First-principles data

With r2SCAN meta-GGA, we obtain for monoclinic K2CoF2Br2 (C2/m, no. 12) (-1% biaxial strain in the (001) plane) (remark: doubtful: the cells may be in different spin or electronic states, so their differences needn't come from the stated change) a strain energy Es of 2.440 meV/atom and an average in-plane normal stress (+ tensile, − compressive) of -0.116 GPa.